Computed values

amorphous In-Ga-Zn-O (In:Ga:Zn = 3:2:1), O atom (neighbours Ga at 1.83 Å (which has 4 O), Ga at 1.88 Å (4 O), Ga at 1.92 Å (5 O); 2.4 Å from the defect) at an O vacancy (charge 0; the missing O was bonded to 2 In and 2 Ga; nearest metals In at 1.9 Å, Ga at 2.2 Å, In at 2.3 Å, Ga at 2.4 Å and In at 2.9 Å), 1 eV broadening, energy scale calibrated to ZnO's measured peak / r2SCAN with a full core hole (remark: not checked against measurements; a learned potential made the glass) / O K-edge XAS peak cross-section (1st of 3 peaks) 1.03 Mb / absolute height of the 2nd of 3 peaks in the oxygen K-edge absorption spectrum 1.18 Mb / O K-edge XANES peak cross-section (peak 3 of 3) 0.51 Mb
RuAl(110)/Pca2_1-Hf<sub>0.5</sub>Zr<sub>0.5</sub>O<sub>2</sub>(001)/RuAl(110) heterostructure under short-circuit boundary conditions, 8 cation planes thick, ordered alloy, CsCl-type RuAl strained to fit the film, abrupt single-domain model, polarization counted from cubic fluorite, with 1/2 O added and 1/2 H added for each outermost cation at its top interface / PBEsol with a finer k-mesh on r2SCAN+rVV10 geometries (remark: not checked against measurements) / areal energy difference ΔE/A (polarised up minus polarised down) -0.19 J m-2
amorphous In-Ga-Zn-O (In:Ga:Zn = 2:1:3), Zn atom (bonded to 4 O; 3.19 Å from the defect) at interstitial H (charge -1; as a hydroxyl; nearest metals Ga at 2.3 Å, In at 2.7 Å, Zn at 2.7 Å, In at 2.9 Å and In at 3.0 Å) / r2SCAN meta-GGA (remark: not checked against measurements; a learned potential made the glass; the structure isn't a minimum in HSE06; it may ionize in a larger cell; metals trap two of the electrons, and in HSE06 such forms are almost never as stable as charge +1; without the cell's charged background, about 0.2 eV higher per unit of positive charge; with the core hole its sign may differ) / Zn 1s XPS binding energy shift (initial-state approximation) referenced to the mean of all Zn sites in the defect-free film 0.08 eV / initial-state ΔBE(Zn 1s) vs. the same atom without the defect -0.18 eV
*CH<sub>2</sub>CN → *CHCN + *H on the Al/Ru-terminated RuAl(110) facet / optB88-vdW//rev-vdW-DF2 (remark: not checked against measurements) / energy of reaction with all species adsorbed separately 0.31 eV
a-InZnO (In:Zn = 1:2), Zn atom (neighbours O at 1.95, 1.98 and 2.04 Å; H at 1.67 Å; nearest metal Zn at 2.71 Å; 1.67 Å from the defect) at an O vacancy holding one H (charge -1; as H on metal; the missing O was bonded to 4 Zn; nearest metals Zn at 1.6 Å, Zn at 1.6 Å, Zn at 1.8 Å, Zn at 2.1 Å and Zn at 3.3 Å) / r2SCAN ΔSCF (remark: not checked against measurements; a learned potential made the glass; it may ionize in a larger cell; metals trap two of the electrons, and in HSE06 such forms are almost never as stable as charge +1; without the cell's charged background, about 0.2 eV higher per unit of positive charge) / Zn 2p core-level shift (CLS) from the mean Zn binding energy in the pristine film 0.05 eV
rhombohedral Bi<sub>2</sub>Te<sub>3</sub>, P<sub>i</sub> / DD-RSH-CAM (remark: a lower state may be missing; spin-orbit coupling matters here, and is left out; this method missed its lab check) / (3+/1−) level relative to the valence band maximum 0.37 eV / (3+/1−) level's depth below the conduction band minimum 0.33 eV
Ru(0001) covered by a quarter monolayer of hcp-hollow O in a (2×2) structure, band of the skeletal bend at N bonded to two C and two Ru (mixed with the symmetric Ru-N stretch of N bonded to two C and two Ru; the higher in wavenumber of 2 such; one mode per cell) at the reacting site after the step Hf(NMe2)4 → Hf(NMe2)3* + NMe2*, 1.0 nm² cell / rev-vdW-DF2 (remark: such values missed their lab check in r2SCAN+rVV10; the product may have lower forms) / harmonic wavenumber 542 cm-1
hafnon (HfSiO<sub>4</sub>), P<sub>Si</sub>–Al<sub>Si</sub> center, in its lowest form at each charge / r2SCAN meta-GGA (remark: not checked against measurements) / Ω<sub>rel</sub> at q = 0 2.8 Å³ / rate of change of formation energy with (001) in-plane biaxial tensile strain at charge 0 -33 meV/% / slope of defect formation energy vs. axial tensile strain, uniaxial stress in the [100] direction, q = 0 -15 meV/%
SiC (P63mc), recoiling C atom, 4H polytype, on one of the polytype's inequivalent sites, bonded to 4 Si, 192-atom cell at 0 K, kicked about 3° off [10-10], 59° from pointing at a bonded neighbour, on a line that passes 0.7 Å from the Si atom 3.5 Å ahead, one trajectory after a recoil of 32.6 eV / PBEsol on r2SCAN geometries (remark: not checked against measurements) / highest potential energy of any trajectory frame, referenced to the ideal crystal 24.44 eV
zinc-blende Si<sub>0.5</sub>Ge<sub>0.5</sub>, Hg<sub>Si</sub>, an ordered alloy, charge -1, spin 1/2, about Cs symmetry, nucleus: Ge with 3 Si at 2.37 to 2.38 Å and 1 Hg at 2.63 Å, with the most spin / HSE06 hybrid DFT (remark: sensitive to the k-mesh) / spin density integrated over the atom's Voronoi cell 0.294 electrons / s-orbital spin population in the atom's PAW sphere 0.016 electrons / site-projected net spin of p character (PAW sphere) 0.159 electrons / integrated d spin density inside the atomic PAW sphere 0.001 electrons
clean Si(100)-p(2×2) surface with asymmetric dimers, surface Si atom (bonded to 3 Si, and to N of the adsorbate; 0.4 Å below the adsorbate-free surface's top heavy atom; one of 2 alike) beside intact adsorbed Hf(NEtMe)4, coverage 0.42 per nm² / PBEsol ΔSCF on r2SCAN+rVV10 geometries (remark: its lab check passed, but had no case like this) / binding energy E<sub>b</sub> of the silicon 2p3/2 level with respect to the vacuum level of the surface without adsorbates (calibrated to one measured line) 104.74 eV / ΔE<sub>B</sub>(Si 2p3/2) relative to the substrate line 0.40 eV
cubic zinc-blende GaN with 4.17% of the cations substituted by Sr and 4.17% by Sn, stress-free, one quasi-random Ga44Sr2Sn2N48 cell / r2SCAN+rVV10 (remark: the same calculation in HSE06 missed its lab check) / computed VBM–CBM gap (counting any defect levels) 1.12 eV
clean m-HfO<sub>2</sub>(-111), F atom (in F4W; bonded to W; F-W 1.84 Å) of the adsorbed product of the step WF5* → WF4* + F* (earlier: WF6 dissociates at its bond to F), coverage 0.76 per nm² / r2SCAN ΔSCF on r2SCAN+rVV10 geometries (remark: its lab check passed, but had no case like this; the product may have lower forms) / binding energy E<sub>b</sub> of the fluorine 1s level with respect to the vacuum level of the surface without adsorbates (calibrated to one measured line) 691.09 eV
monoclinic ZrO<sub>2</sub> (P2<sub>1</sub>/c), Y<sub>Zr</sub>–Ga<sub>Zr</sub> center, charge -2 / r2SCAN meta-GGA / Bader charge of one O atom 0.8 Å from the defect center -1.33 e / Bader charge of one O atom 2.2 Å from the defect center -1.30 e / Bader charge of one O atom 2.4 Å from the defect center -1.30 e / Bader charge of one O atom 2.5 Å from the defect center -1.38 e / Bader charge of one Zr atom 2.8 Å from the defect center 2.65 e / Bader charge of one O atom 3.0 Å from the defect center -1.37 e
interstitial Si near the interface of Si4O5N2 on Si(001), 1.6 Å into the Si from interface 1, bonded to 1 N + 1 O + 1 Si at charge +2, bonded to 2 Si at charge -1 / HISS (remark: one site in one model; one charge is only metastable; the defect moves or rebonds away from this site; its depth differs with its charge; the same calculation in HSE06 missed its lab check) / ε(+2/0) − E<sub>VBM</sub>, Si -0.08 eV / ε(0/-1) − E<sub>VBM</sub>, Si 2.44 eV
orthorhombic Mo<sub>2</sub>C (Pbcn), cleavage along the (100) plane, ζ-Fe2N-type structure, axes a < c < b, a cut that shares one atomic plane's atoms between the two sides, with C outermost on both sides / PBEsol on rescaled r2SCAN geometries (remark: not checked against measurements; this cut was chosen for its relaxed work, and a flat one may break fewer bonds) / rigid W<sub>sep</sub> (both faces together, unrelaxed) 7.58 J m-2 / σ<sub>max</sub> of the rigid traction–separation curve (estimated at the r²SCAN peak position) 52.6 GPa
hcp Ti twin boundary with twin plane (31-44) / LDA + Landauer transport (remark: the same calculation in r2SCAN missed its lab check; its magnetic state is unsure) / area-normalized resistance 2.25 fΩ m² / average probability of electron reflection 59.5 % / Landauer conductance divided by cross-sectional area 0.2642 ×10¹⁵ S/m²
[Co(HSO<sub>4</sub>)(H<sub>2</sub>O)<sub>5</sub>]²⁺ dissolved in water, octahedral, singlet, ligand bound by 1 sulfuryl O, protonated at sulfuryl O; ligand, in any protonation state: sulfate / ωB97M-V/SMD//B3LYP-D4 with no outer waters / Wiberg bond order of the Co–O bond to the ligand's sulfuryl group 0.39 / WBI_min(Co–OH2) 0.34 / Co–H₂O Wiberg bond order (highest value) 0.38
Ga<sub>2</sub>O<sub>3</sub> with an amorphous structure, O atom (neighbours Ga at 1.83 Å (which has 4 O), Ga at 1.88 Å (4 O), Ga at 2.02 Å (4 O); H at 2.23 Å; 2.1 Å from the defect) at an O vacancy holding one H (charge +1; as H on metal; the missing O was bonded to 3 Ga; nearest metals Ga at 1.7 Å, Ga at 1.9 Å, Ga at 2.3 Å, Ga at 3.0 Å and Ga at 3.7 Å) / LAK ΔSCF on r2SCAN geometries (remark: not checked against measurements; a learned potential made the glass; without the cell's charged background, about 0.2 eV higher per unit of positive charge) / O 1s core-level shift (CLS) from the mean O binding energy in the pristine film 0.17 eV
silanol-terminated SiO<sub>2</sub> (α-cristobalite, (101) face) with 4.9 single ≡Si–OH sites per nm², N atom (in C4H13N2OSi; bonded to 2 C and Si; one of 2 alike) of the adsorbed product of the step O-SiH(NMe2)2* + H2O2 → O-Si(NMe2)2(OH)* + H2O (earlier: SiH(NMe2)3 binds at O-H and loses NMe2 as HNMe2), coverage 0.61 per nm² / r2SCAN on r2SCAN+rVV10 geometries (remark: the product may have lower forms) / ground-state Bader charge of N -1.58 e / N Bader charge (core-hole state, incl. hole charge) -1.33 e / number of electrons gained by the adsorbate on core-hole formation from Bader analysis, which overestimates the charge transfer 0.08 / CLS_max − CLS_min for N 1s over like atoms (initial state) 0.30 eV
cubic Y<sub>2</sub>O<sub>3</sub> (Ia-3), N<sub>O</sub>, net spin 2 μB at charge +3 and 1 μB at charge +2 / HSE06 hybrid DFT (remark: it has rearranged away from the named sites; one charge is never the lowest (negative U); such barriers missed their lab check, and real ones can be far lower) / classical electron trapping barrier from configuration-coordinate potential energy curves, defect charge +3 before capture 2.34 eV / nonradiative electron capture barrier in the Marcus approximation, charge state +3 before capture 1.90 eV
substitutional Mo on a Si site at the C54 TiSi<sub>2</sub>(001)/Si-terminated 3C-SiC(111) coincidence interface, one solute atom per 0.59 nm², matched at 3:7 surface cells, rotated by 10.7°, SiC strained by 1.6% and 1%, with a the shortest axis and c the longest / DFT (PBEsol) (remark: not checked against measurements; an idealized interface, with no sites tried inside the SiC) / segregation energy at the most stable site, relative to a substitutional site in bulk TiSi<sub>2</sub> (negative = favorable segregation) -2.66 eV
argutite (GeO<sub>2</sub>), As<sub>Ge</sub>, charge 0, spin 1/2, about D2h symmetry, nucleus: O with 3 Ge at 1.88 to 1.89 Å, 4.35 Å from the atom with the most spin, mean of 2 alike / HSE06 hybrid DFT (remark: this charge is never the stable one) / site-projected net spin of p character (PAW sphere) 0.008 electrons
isolated Ta⁰–Hg⁰ atom pair, lowest electronic state found, spin-unrestricted / scalar-relativistic Hartree-Fock (remark: unlike r2SCAN's) / net unpaired electron count at an internuclear distance of 0.7 Å 5 / net unpaired electron count at an internuclear distance of 2.8 Å 5
the gas-phase ligand exchange MoH(O)2I + SiH4 → MoH2(O)2 + SiH3I / PBE0-D3(BJ)//ωB97X-D3(BJ) (remark: not checked against measurements) / reaction enthalpy ΔH<sub>r</sub> (298 K) 73.7 kJ mol⁻¹
hexagonal GaN, Ga<sub>i</sub>–P<sub>N</sub> center, net spin 0 μB at charge +3 and 1 μB at charge +2, in a metastable form at charge +3 / r2SCAN meta-GGA (remark: one charge is never the lowest (negative U); this method missed its lab check) / (3+/2+) level relative to the valence band maximum 1.26 eV / (3+/2+) level's depth below the conduction band minimum 1.10 eV
a-InZnO (In:Zn = 2:1), O atom (bonded to 2 In and 1 Zn; to 3 In and 1 Zn without the defect; 2.78 Å from the defect) at an O vacancy (charge +2; the missing O was bonded to 1 In and 3 Zn; nearest metals Zn at 1.8 Å, Zn at 2.0 Å, In at 2.7 Å, Zn at 2.7 Å and In at 3.3 Å) / HSE06 on r2SCAN geometries (remark: such values missed their lab check; a learned potential made the glass) / oxygen-17 quadrupolar coupling C_Q -2.60 MHz
zinc-blende GaAs (F-43m), Te<sub>As</sub>–O<sub>As</sub> center, charge +1, spin 1/2, about C1 symmetry, nucleus: Te with 4 Ga at 2.67 to 2.74 Å, part of the defect, 4.58 Å from the atom with the most spin / HSE06 hybrid DFT (remark: this charge is never the stable one; the isotropic part lacks core polarization; in a test radical the isotropic part was over 25% off the all-electron value) / isotropic ¹²⁵Te hyperfine coupling a -3.39 MHz / anisotropic ¹²⁵Te hyperfine constant b (A∥ = a + 2b) -8.60 MHz
hydroxylated wurtzite ZnO(10-10) with 3.0 terminal OH, 3.0 bridging OH and 3.0 H<sub>2</sub>O per nm², C atom (in C9H24HfN3; bonded to 2 H, N and C; one of 3 alike) of the adsorbed product of the step O-H* + Hf(NEtMe)4 → O-Hf(NEtMe)3* + HNEtMe, coverage 0.75 per nm² / r2SCAN ΔSCF on r2SCAN+rVV10 geometries (remark: not checked against measurements; the product may have lower forms) / E<sub>B</sub>(C 1s) − E<sub>B</sub>(C 1s of C bonded to 2 H, N and C in gas-phase Hf(NEtMe)4) -0.75 eV / C 1s initial-state shift vs. C bonded to 2 H, N and C in gas-phase Hf(NEtMe)4 0.02 eV / carbon 1s core-level shift, final-state component, relative to C bonded to 2 H, N and C in gaseous TEMAH -0.77 eV
AlN(0001) with OH on three of every four top Al atoms and H<sub>2</sub>O on the fourth, with adsorbed CO, coverage 1.00 per nm², intact / ωB97M-V//r2SCAN+rVV10 (remark: not checked against measurements; the slab has an unscreened polarization field; the surface is metastable, as it has a lower form) / adsorption energy E<sub>ads</sub> (negative = exothermic) -0.15 eV
metal-insulator-metal stack (amorphous HfO<sub>2</sub>, TiN(001) electrodes), O atom (bonded to 3 Hf at 2.01 to 2.20 Å; 3.1 Å from the defect's centre; 4.3 Å into the amorphous HfO2 from the electrode's outer plane) at interstitial N (2.2 Å into the amorphous HfO2 from the electrode's outer plane) in a stack / r2SCAN meta-GGA (remark: one small model of the interface; the stack has a lower, rebuilt form; includes a wider rearrangement of the stack) / ground-state Bader charge of O -1.31 e / electron gain on the core-hole atom in bands within about 1 eV of the Fermi level 0.00
wz-ZnO with Hf and compensating vacancies on 4.17% and 4.17% of the cation lattice sites, respectively, stress-free, one quasi-random Zn44Hf2O48 cell, lowest unconstrained path found for polarization reversal in 48 formula units / r2SCAN+rVV10 / volume per cation at the transition state 22.69 Å³ / axial ratio c/a at the transition state 1.324 / computed VBM–CBM gap (at the transition state) 1.37 eV